{"formula": "Pt2SnHfSe8", "sg": "P2/m", "xc": "LDA", "computed band gap [eV]": 0.23}
{"formula": "ZnNiY2", "sg": "P21/m", "xc": "r2SCAN", "lattice constant a [Å]": 5.824, "lattice constant b [Å]": 4.394, "lattice constant c [Å]": 7.312, "density [g/cm³]": 5.802, "mean distance to the nearest neighbour [Å]": 2.755, "β of the conventional cell [°]": 112.6}
{"formula": "ZrHf4Se10", "case": "freestanding sheet, in-plane ε_xx = ε_yy = +3%", "xc": "LDA", "electron affinity [eV]": 5.20}
{"formula": "Mg5CaAs4", "sg": "P-3m1", "xc": "HSE06", "formation energy [eV/atom]": -0.91}
{"formula": "Co3NiRu3", "sg": "R3m", "xc": "PET-OMat-S (machine-learned potential)", "elastic constant C44 [GPa]": 108.6, "Poisson's ratio (Hill average)": 0.260, "longitudinal speed of sound in a polycrystal [km/s]": 5.951, "transverse speed of sound in a polycrystal [km/s]": 3.389, "elastic Debye temperature [K]": 485.9}
{"formula": "CrRu2", "sg": "C2/m", "xc": "PET-OMat-S (machine-learned potential)", "formation energy [eV/atom]": 0.05}
{"formula": "Pt3IrW4", "sg": "Fmm2", "xc": "r2SCAN", "density [g/cm³]": 20.67, "mean distance to the nearest neighbour [Å]": 2.746, "lattice constant a [Å]": 5.495, "lattice constant b [Å]": 8.961, "lattice constant c [Å]": 9.874, "mean distance from the Pt site to its 12 nearest neighbours [Å]": 2.781}
{"formula": "hcp Rh", "xc": "r2SCAN", "remark": "doubtful", "density [g/cm³]": 12.37, "mean distance to the nearest neighbour [Å]": 2.680, "experiment": "Rh (fcc, Fm-3m): density 12.4 g/cm³ (293 K)"}
{"formula": "Ag2BaGeSSe3", "sg": "P1", "xc": "HSE06", "lattice constant a [Å]": 6.488, "lattice constant b [Å]": 6.547, "lattice constant c [Å]": 6.549, "density [g/cm³]": 5.453, "mean distance to the nearest neighbour [Å]": 2.495}
{"formula": "Ta2Ni2AlIn", "sg": "P-4m2", "xc": "HSE06", "bulk modulus [GPa]": 168}
{"formula": "FeRbF6", "sg": "R-3", "case": "same cell size and shape as KFeF6", "xc": "PBEsol", "remark": "doubtful", "hole mass (harmonic mean over directions) [m_e]": 5.656}
{"formula": "chalcopyrite MgGeAs2", "case": "under 1 GPa", "xc": "r2SCAN", "volume [Å³/atom]": 24.2}
{"formula": "In2Al3CuSe8", "sg": "P-4", "xc": "HLE16", "hole mass (harmonic mean over directions) [m_e]": 1.742, "median energy of the optical transitions [eV]": 5.900}
{"formula": "NbPbBaNaO6", "sg": "F-43m", "xc": "rev-vdW-DF2", "computed band gap [eV]": 1.71}
{"formula": "Zn3AuTi4", "sg": "P4/mmm", "xc": "HSE06", "density of states within about 0.2 eV of the Fermi level [states/eV per atom]": 0.736}
{"formula": "Sn3MgSr2", "sg": "Cm", "xc": "HSE06", "volume [Å³/atom]": 30.6}